{"formula": "AlAs", "case": "(Be_Al–H_i) defect complex, charge 0, C3v symmetry, local vibrational mode: the 2nd highest of 5, 2-fold degenerate", "xc": "RPBE at r²SCAN's lattice", "vibrational wavenumber in the harmonic approximation using a cell with 64 sites and a single k point [cm^-1]": 563}
{"formula": "monoclinic HfO2", "sg": "#14", "case": "(Ba_Hf–Nb_Hf) defect complex, lowest-energy structure taken separately for each charge", "xc": "DFT (r2SCAN)", "remark": "not checked against measurements", "relaxation volume ΔV_rel of the -1 charge state, Fermi energy at the valence band edge [Å3]": 16.6, "relaxation volume (charge state -1, electron reservoir at the CBM) [Å3]": 15.8, "linear strain dependence of the formation energy under in-plane biaxial tension on (001), defect charge -1, Fermi level pinned at the valence band edge [meV/%]": -357, "formation energy strain slope, uniaxial tension ∥ [100], q = -1, EF − E_VBM = 0 [meV/%]": -150}
{"formula": "hydroxylated α-Al2O3(1-102) surface with 4.1 terminal and 4.1 bridging OH groups per nm²", "case": "O atom (in C5H7O2; bonded to C, and to Al of the surface; accepting an H bond from O; O-C 1.28 Å, O-surface Al 1.99 Å) of reacted acetylacetone (enol) (split into C5H7O2 (on Al) and H (on O)), 0.82 nm⁻² coverage", "xc": "PBEsol ΔSCF on r²SCAN+rVV10 geometries", "remark": "not checked against measurements; other products may be lower", "O 1s core-electron binding energy (CEBE) shift referenced to O attached to C in an isolated Hacac molecule [eV]": -0.02}
{"formula": "*RhCl3 → *RhCl2 + *Cl on CH3*-precovered Rh(111), 7.0 CH3* nm⁻²", "case": "in-plane cell area 1.01 nm²", "xc": "rev-vdW-DF2", "remark": "this method missed its lab check on clean surfaces' barriers; the saddle has no imaginary mode on a rigid slab; the clean surface's value is doubtful", "transition-state energy relative to that on the clean surface, both referenced to the gas phase [eV]": 1.56}
{"formula": "the intermediate in the aqueous cleavage of the Si-H bond of Si(SiH3)3-H (a cluster model of silicon) by HF2⁻", "case": "2 further explicit waters, etchant at 1 mol/L, associative path; at this point: adduct", "xc": "B3LYP-D4/C-PCM", "Si-H bond distance (bond to the leaving group) [Å]": 1.492, "d(Si–F) of the new bond [Å]": 1.908, "angle between the newly bound group and the leaving group at the reaction center [deg]": 86}
{"formula": "zircon-type HfSiO4", "case": "(Al_Si–V_O) defect complex, charge 0, spin 1/2, about Cs symmetry, nucleus: Al with 3 O at 1.72 Å, part of the defect and with the most spin", "xc": "hybrid DFT (HSE06)", "remark": "the isotropic part lacks core polarization", "smallest-magnitude principal value of the ²⁷Al hyperfine tensor [MHz]": 293, "aluminum-27 A-tensor principal value ranked second by magnitude [MHz]": 294, "principal ²⁷Al hyperfine coupling of largest magnitude [MHz]": 374}
{"formula": "a-InZnO (In:Zn = 5:1)", "case": "O atom (bonded to 3 In and 1 Zn; 3.66 Å from the defect) at an O vacancy with one H 2.8 Å away (charge -1; as H on metal; the missing O was bonded to 2 In and 1 Zn; the metals nearest to the vacant site are In at 1.8 Å, Zn at 1.9 Å, In at 2.5 Å, Zn at 2.7 Å and In at 3.6 Å)", "xc": "DFT (r2SCAN)", "remark": "not checked against measurements; a learned potential made the glass; it may ionize in a larger cell; metals trap two of the electrons, and in HSE06 such forms are almost never as stable as charge +1; without the cell's charged background, about 0.2 eV higher per unit of positive charge; with the core hole its sign may differ", "O 1s binding energy shift in the initial-state approximation, relative to the O mean in the pristine film [eV]": -0.10, "initial-state O 1s core-level binding energy shift relative to the same atom in the defect-free structure [eV]": -0.41}
{"formula": "NbB2", "sg": "#191", "case": "Li_Nb", "xc": "RPBE on r²SCAN geometries", "remark": "not checked against measurements", "heat of solution of lithium (references: bulk Li and bulk Nb) [eV]": 0.24}
{"formula": "the gas-phase oxidative addition Mo(EtCp)2 + CH4 → MoH(EtCp)2(CH3)", "xc": "PBE0-D3(BJ)//ωB97X-D3(BJ)", "remark": "the same calculation in ωB97M-V missed its lab check on activation energies", "298 K activation enthalpy for the singlet channel measured from the separated-reactant asymptote [kJ/mol]": 54.1}
{"formula": "Ru", "sg": "#194", "case": "Y diffusing by the vacancy mechanism, substitutional on the Ru site, paired with V_Ru", "xc": "optB86b-vdW on r²SCAN geometries", "remark": "not checked against measurements", "migration barrier within the (001) plane [eV]": 2.31, "upper-bound activation energy for migration in three dimensions [eV]": 2.31, "binding energy of the solute–vacancy pair (positive values mean binding) [eV]": 0.90}
{"formula": "amorphous Ga-Zn oxide (Ga:Zn = 1:2)", "case": "H atom (of a hydroxyl; nearest O at 0.982 and 1.80 Å; its O has Ga at 1.92 Å (which has 4 O), Zn at 2.03 Å (4 O), Zn at 2.25 Å (5 O)) at an O vacancy holding two H (charge +2; as one H on metal and a hydroxyl; the missing O was bonded to 4 Zn; nearest metals Zn at 1.8 Å, Zn at 1.9 Å, Zn at 2.1 Å, Zn at 2.4 Å and Zn at 3.4 Å)", "xc": "LAK on r²SCAN geometries", "remark": "such values missed their lab check, which had only other elements; a learned potential made the glass", "C_Q (e²qQ/h) of ²H [MHz]": 0.235, "ηQ": 0.08}
{"formula": "splitting of Mo(C6H6)2* into Mo(C6H6)* and C6H6* on the (321) face of molybdenum with preadsorbed oxygen at 10.8 × 10¹⁴ cm⁻²", "case": "in-plane cell area 1.67 nm²", "xc": "harmonic transition-state theory on r²SCAN+rVV10//rev-vdW-DF2", "remark": "the same calculation in rev-vdW-DF2 missed its lab check on clean surfaces' barriers; includes a transfer of charge that depends on the cell, and is probably overstated; an adsorbed state may be short-lived; it may split as it lands; the barrier may be far too high, as the top wasn't joined to the reactant; no saddle, as the path falls straight to the products; may be too fast, as any rise to the separated fragments isn't counted", "lg(k_fwd/s⁻¹) at 200 °C": -11.8, "lg(k_fwd/s⁻¹) at 300 °C": -7.5, "lg(k_fwd/s⁻¹) at 400 °C": -4.5}
{"formula": "polar orthorhombic (Pca21) Hf0.5Zr0.5O2 with Gd on 12.5% of the cation sites and F on 6.25% of the anion sites", "case": "stress-free, one quasi-random Hf14Zr14Gd4O60F4 cell, uniform polarization reversal with the polar and spacer layers swapping roles", "xc": "HSE06 on r²SCAN+rVV10 geometries", "remark": "4f levels left out", "calculated bandgap (at the transition state) [eV]": 5.71}
{"formula": "wurtzite GaN", "sg": "P63mc", "case": "Re on Ga's site, charge +1, spin 1/2, about Cs symmetry, nucleus: Ga with 4 N at 1.92 to 2.00 Å, 3.1 Å from the atom with the most spin, mean of 4 alike", "xc": "DD-PBE0 on HSE06 geometries", "⁶⁹Ga quadrupole coupling constant [MHz]": 19.7, "local spin population from Voronoi analysis [electrons]": 0.011}
{"formula": "Co(CH2CHCH2) adsorbed on Co/Si-terminated CoSi2(110)", "xc": "optB88-vdW//rev-vdW-DF2", "remark": "the same calculation in rev-vdW-DF2 missed its lab check", "formation energy w.r.t. Co(s) + CH4(g) + H2(g) [eV]": 1.47}
{"formula": "bare cubic TaN(100), distorted", "case": "C atom (bonded to 3 F and C) of intact adsorbed CF3COOH, coverage 0.65 per nm²", "xc": "PBEsol ΔSCF on r²SCAN+rVV10 geometries", "remark": "its lab check passed, but had no case like this; the thin slab distorts; the surface is metastable, as it has a lower form; the slab is probably too thin, so it may be 0.4 eV off", "C 1s core-level binding energy (CLBE, Fermi-level reference, aligned to one measured peak) [eV]": 291.68}
{"formula": "amorphous multicomponent oxide with In, Ga and Zn cations in a mole ratio of 1:1:2", "case": "O atom (bonded to 4 Zn at 1.94 to 2.06 Å), defect-free, melt-quenched sample 7", "xc": "LAK on r²SCAN geometries", "remark": "such values missed their lab check; a learned potential made the glass", "NQCC C_Q for ¹⁷O [MHz]": 2.83}
{"formula": "h-BN", "case": "(Mg_B–N_B) defect complex, defect charge -1, lattice constants taken from experiment", "xc": "DFT (r2SCAN)", "remark": "such values missed their lab check", "ΔEB(N 1s) w.r.t. perfect bulk (initial-state approx., 1 atom, 3.2 Å from defect center) [eV]": 0.35}
{"formula": "beta-Si3N4", "sg": "P63/m", "case": "C on Si's site next to Ge on Si's site, charge -1, spin 1/2, about C1 symmetry", "xc": "PBEsol on HSE06 geometries", "integrated spin density summed over all C sites [electrons]": 0.52, "integrated spin density summed over all Ge sites [electrons]": 0.05, "integrated spin density summed over all N sites [electrons]": 0.27, "integrated spin density summed over all Si sites [electrons]": 0.15}
{"formula": "diamond (C)", "case": "(Al_C–C_i) defect complex, lowest-energy structure taken separately for each charge", "xc": "DD-r²SCAN", "remark": "the spin is unsure", "relaxation volume ΔV_rel of the -1 charge state, Fermi energy at the valence band edge [Å3]": 20.6, "relaxation volume (charge state -1, electron reservoir at the CBM) [Å3]": 19.7, "minimum dE_f/dε over defect orientations for biaxial tensile strain in the (001) plane, q = -1, EF at the VBM [meV/%]": -1274, "largest (most positive) strain derivative of the formation energy among defect orientations, (001) biaxial tension, charge state -1, Fermi level at the valence band maximum [meV/%]": -685, "strain sensitivity of the defect formation energy under [110] uniaxial tensile stress, signed minimum over orientations (q = -1, Fermi level at VBM) [meV/%]": -697, "formation energy change per unit tensile strain under [110] uniaxial stress, highest value over orientations, q = -1, EF at the valence band maximum [meV/%]": -318}
{"formula": "amorphous In-Ga oxide (In:Ga = 1:1)", "case": "In atom (bonded to 5 O; 2.91 Å from the defect) at an O vacancy holding one H (charge +1; as H on metal; the missing O was bonded to 2 In and 2 Ga; nearest metals Ga at 2.1 Å, In at 2.2 Å, Ga at 2.4 Å, In at 2.9 Å and In at 3.4 Å)", "xc": "DFT (r2SCAN)", "remark": "such values missed their lab check, which had only other elements; a learned potential made the glass; the structure isn't a minimum in HSE06; the sign means little, as η is near 1", "indium-115 quadrupolar coupling C_Q [MHz]": -214, "ηQ": 0.99}
{"formula": "ordered Hf0.5Zr0.5O2", "sg": "#7", "case": "(N_O–Y_Zr) defect complex, polar orthorhombic phase, Hf and Zr in alternate (001) planes, charge +3, spin 1/2, on the O site with 1 Hf and 2 Zr at a mean 2.11 Å, about C1 symmetry, nucleus: Hf with 6 O at 1.98 to 2.24 Å and 1 N at 2.25 Å, 2.25 Å from the atom with the most spin", "xc": "hybrid DFT (HSE06)", "local spin population from Voronoi analysis [electrons]": 0.015, "local p-channel spin population (PAW-sphere projection) [electrons]": 0.002, "d-orbital spin population in the atom's PAW sphere [electrons]": 0.010}
{"formula": "a-GaZnO (Ga:Zn = 1:1)", "case": "O atom (bonded to 1 Ga and 2 Zn at 1.81 to 1.98 Å) (the lower in coupling of 2 such), defect-free, melt-quenched sample 5", "xc": "LAK on r²SCAN geometries", "remark": "such values missed their lab check; a learned potential made the glass", "NQCC C_Q for ¹⁷O [MHz]": 4.36}
{"formula": "amorphous In-Ga-Zn oxide (In:Ga:Zn = 5:1:3)", "case": "O atom (neighbours Zn at 2.01 Å (which has 5 O), In at 2.10 Å (6 O), In at 2.10 Å (5 O), In at 2.27 Å (6 O)), defect-free, quenched sample 6", "xc": "DFT (r2SCAN)", "remark": "not checked against measurements; a learned potential made the glass", "O 1s binding energy shift in the initial-state approximation, relative to the O mean in the pristine film [eV]": -0.37}
{"formula": "Mo3Si", "sg": "Pm-3n", "case": "La on Si's site", "xc": "DFT (r2SCAN)", "remark": "not checked against measurements", "heat of solution of lanthanum (references: bulk La and bulk Si) [eV]": 6.66}
{"formula": "solution-phase Si-Si bond oxidation of Si(OH)3-SiH2SiH3 (Si cluster model, oxidizer: H2O2, solvent: water)", "case": "3 additional explicit water molecules, 1 M etchant, stepwise oxidation", "xc": "ωB97M-V/SMD//B3LYP-D4", "remark": "this method missed its lab check", "Gibbs free energy of the reactant complex relative to the separated reactants at 25 °C [kJ/mol]": 20.7, "Gibbs energy of activation for TS1 measured from the separated reactants (Si-O formation and H transfer, 25 °C) [kJ/mol]": 70.2, "Gibbs free energy of the intermediate (adduct) relative to the separated reactants at 25 °C [kJ/mol]": 70.2, "Gibbs free energy of TS2 (Si–O formation, Si–Si and O–O cleavage, H transfer) relative to the separated reactants at 25 °C [kJ/mol]": 107.4, "ΔG of the product complex vs. separated reactants (25 °C) [kJ/mol]": -524.2}
{"formula": "Si dangling bond with three Si back-bonds in the near-interface region of Si(001) covered by HfO2", "case": "0.7 Å into the Si from interface 2, the lower (001) face of Si against HfO2, total charge 0, reaction: among the atoms of Si-H + HCl, a step that breaks Si-H, O-H and Hf-Cl and forms Si-Cl, Hf-Cl, Hf-H and H-H", "xc": "DFT (r2SCAN)", "remark": "one path at one site in one model; not checked against measurements", "reaction energy ΔEr (EFS − EIS) [eV]": -0.16}
{"formula": "clean Si0.75Ge0.25(001)-(2×1) strained to Si (−1.0%)", "case": "reaction Se (adatom) + Si (top layer) → Se (top layer) + Si (adatom) (an adatom's exchange into the top layer), A = 2.36 nm² per surface cell", "xc": "HSE06-D3(BJ)//r²SCAN+rVV10", "remark": "not checked against measurements; a bare dimer is flat rather than buckled in some state; one random arrangement of the alloy", "activation barrier [eV]": 1.62, "ΔE‡_rev [eV]": 1.19}
{"formula": "bare (100) face of TiN", "case": "C atom (bonded to 3 H and N; one of 8 alike) of intact adsorbed Sn(NMe2)4, 0.86 nm⁻² coverage", "xc": "r²SCAN ΔSCF on r²SCAN+rVV10 geometries", "remark": "its lab check passed, but had no case like this; at best metastable, as a reacted form is lower; the hole is probably overscreened in this small cell", "C 1s core-level binding energy (CLBE, Fermi-level reference, aligned to one measured peak) [eV]": 286.74}
{"formula": "reaction Ti(N(CH3)2)3Cp(g) + SiH3N(CH3)2(g) → TiSi(s) + HN(CH3)2(g) + 3 CH3NCH2(g) + 5/2 C2H4(g)", "xc": "RPBE//rev-vdW-DF2", "remark": "this method missed its lab check, putting depositions too far uphill", "electronic energy change of the reaction, ΔE [eV]": 2.77, "Gibbs reaction energy at 200 °C, all gases at 1 bar each [eV]": -0.80, "Gibbs reaction energy at 300 °C, all gases at 1 bar each [eV]": -1.51, "Gibbs reaction energy at 400 °C, all gases at 1 bar each [eV]": -2.21}
{"formula": "Ti(CH3)Cl3* → Ti(CH2)Cl3* + H* on Al-terminated Al3Ti(110) with 17.1 Al/nm² preadsorbed", "case": "in-plane cell area 1.4 nm²", "xc": "RPBE//rev-vdW-DF2", "remark": "DFT didn't follow the whole path", "Ea,app (from the gas-phase reactant) [eV]": 1.04}
{"formula": "gaseous Mg(OEt)", "case": "name: ethoxomagnesium", "xc": "binary-encounter-Bethe (BEB) theory on G0W0 levels//ωB97X-D3(BJ)", "remark": "not checked against measurements", "total electron-impact ionization cross section at 50 eV [Å²]": 11.1, "total electron-impact ionization cross section at 70 eV [Å²]": 11.4, "total electron-impact ionization cross section at 100 eV [Å²]": 10.9, "total electron-impact ionization cross section at 200 eV [Å²]": 8.45, "total electron-impact ionization cross section at 500 eV [Å²]": 4.89, "total electron-impact ionization cross section at 1000 eV [Å²]": 2.95}